Calculated properties

HSE06 predicts that interstitial-type O defect near the interface of a monoclinic ZrO₂(001) layer on non-crystalline SiO₂ (3.6 Å into the monoclinic ZrO2 from interface 1, bonded to 1 O + 3 Zr at charge +2, bonded to 3 Zr at charge -2) (remark: one site in one model; a metastable level; its depth differs with its charge; this method missed its lab check) has a CTL (+2/+1) relative to the m-ZrO₂ VBM of 1.91 eV, a depth of the +2/+1 charge transition level (CTL) below the CB edge of monoclinic ZrO₂ of 3.30 eV, a thermodynamic charge-state transition energy (+2/+1) measured from the valence band top of amorphous SiO₂ of 2.47 eV and a CTL (+2/+1) depth below the a-SiO₂ CBM of 5.00 eV.